Calculated properties

formula; symmetry; functional; result
Y₂MgAu₄Al₃; P4̄m2; r²SCAN; "Y 4d PDOS per atom integrated over occupied states 2.1; DOS-weighted average of E − E_F over occupied Y 4d states -2.14 eV; Au 5d PDOS per atom integrated over occupied states 9.6; DOS-weighted average of E − E_F over occupied Au 5d states -5.44 eV; Al 3p PDOS per atom integrated over occupied states 2.7; DOS-weighted average of E − E_F over occupied Al 3p states -3.09 eV"
Sc₃MgRh₂; P4/mmm; r²SCAN; "Sc 3d PDOS per atom integrated over occupied states 1.8; DOS-weighted average of E − E_F over occupied Sc 3d states -2.26 eV; Rh 4d PDOS per atom integrated over occupied states 8.4; DOS-weighted average of E − E_F over occupied Rh 4d states -3.04 eV"
C₁₃H₁₅N₃S; Cc; r²SCAN+rVV10; "C 2p PDOS per atom integrated over occupied states 2.9; VBM-referenced center of mass of the occupied C 2p partial DOS -5.31 eV; H 1s PDOS per atom integrated over occupied states 0.7; VBM-referenced center of mass of the occupied H 1s partial DOS -6.01 eV; N 2p PDOS per atom integrated over occupied states 3.0; VBM-referenced center of mass of the occupied N 2p partial DOS -4.96 eV"
BaSrMnTe₃; Cmcm; r²SCAN+rVV10; "Ba 5p PDOS per atom integrated over occupied states 6.0; VBM-referenced center of mass of the occupied Ba 5p partial DOS -13.00 eV; Mn 3d PDOS per atom integrated over occupied states 5.4; VBM-referenced center of mass of the occupied Mn 3d partial DOS -2.81 eV; Te 5s PDOS per atom integrated over occupied states 1.8; VBM-referenced center of mass of the occupied Te 5s partial DOS -9.97 eV"
C₂H₆AlCl₃Te; Pbcm; r²SCAN+rVV10; "Al 3p PDOS per atom integrated over occupied states 1.5; C 2p PDOS per atom integrated over occupied states 3.5; VBM-referenced center of mass of the occupied C 2p partial DOS -4.00 eV; H 1s PDOS per atom integrated over occupied states 0.7; VBM-referenced center of mass of the occupied H 1s partial DOS -5.51 eV; Te 5s PDOS per atom integrated over occupied states 1.7"
Cs2Ga2P2S9; Pmn21; r²SCAN+rVV10; "Cs 5p PDOS per atom integrated over occupied states 6.0; VBM-referenced center of mass of the occupied Cs 5p partial DOS -7.12 eV; Ga 4s PDOS per atom integrated over occupied states 0.9; VBM-referenced center of mass of the occupied Ga 4s partial DOS -7.39 eV; Ga 4p PDOS per atom integrated over occupied states 1.7; P 3p PDOS per atom integrated over occupied states 2.8"
LaRh₂AsP; P4/nmm; r²SCAN; "La 5d PDOS per atom integrated over occupied states 2.2; DOS-weighted average of E − E_F over occupied La 5d states -2.96 eV; La 4f PDOS per atom integrated over occupied states 0.2; DOS-weighted average of E − E_F over occupied La 4f states -2.10 eV; Rh 4d PDOS per atom integrated over occupied states 8.3; DOS-weighted average of E − E_F over occupied Rh 4d states -3.08 eV"
Zr₂TiAgN; P4/mmm; r²SCAN; "Zr 4d PDOS per atom integrated over occupied states 3.0; DOS-weighted average of E − E_F over occupied Zr 4d states -2.07 eV; Ti 3d PDOS per atom integrated over occupied states 2.7; DOS-weighted average of E − E_F over occupied Ti 3d states -1.63 eV; Ag 4d PDOS per atom integrated over occupied states 9.7; DOS-weighted average of E − E_F over occupied Ag 4d states -5.04 eV"
PH₂F₃; Cmc2₁; r²SCAN+rVV10; "P 3p PDOS per atom integrated over occupied states 1.7; VBM-referenced center of mass of the occupied P 3p partial DOS -4.88 eV; H 1s PDOS per atom integrated over occupied states 1.0; VBM-referenced center of mass of the occupied H 1s partial DOS -3.15 eV; F 2p PDOS per atom integrated over occupied states 5.6; VBM-referenced center of mass of the occupied F 2p partial DOS -3.10 eV"
MgAg₅Zn₂Ga; Cmc2₁; r²SCAN; "Ga 4p PDOS per atom integrated over occupied states 2.7; DOS-weighted average of E − E_F over occupied Ga 4p states -3.32 eV"
NH₄InCl₃; P1; r²SCAN+rVV10; "In 5p PDOS per atom integrated over occupied states 0.7; VBM-referenced center of mass of the occupied In 5p partial DOS -3.23 eV; Cl 3p PDOS per atom integrated over occupied states 5.5; VBM-referenced center of mass of the occupied Cl 3p partial DOS -2.39 eV"
PdAuF₅; P1̄; r²SCAN; "Pd 4d PDOS per atom integrated over occupied states 8.2; VBM-referenced center of mass of the occupied Pd 4d partial DOS -2.06 eV; Au 5d PDOS per atom integrated over occupied states 8.7; VBM-referenced center of mass of the occupied Au 5d partial DOS -4.26 eV; F 2p PDOS per atom integrated over occupied states 5.6; VBM-referenced center of mass of the occupied F 2p partial DOS -4.50 eV"